According to RPBE, Ti_Si at the coincidence-site interface between C54 TiSi2(001) and TiN(111) terminated by N (antisite density one per 1.38 nm², 7:19 coincidence cell, 4.2° rotation, TiN strained by -3.1% and -3.6%, cell setting with a shortest and c longest) (remark: the same calculation in r2SCAN missed its lab check; an idealized interface, with no sites tried inside the TiN; the fracture surfaces are metastable; the host has moments that may be an artifact; the conductor would break within itself first) has a Rice–Wang change in the work of separation per antisite atom on the TiSi2 fracture surface (negative if embrittling) of 1.65 eV.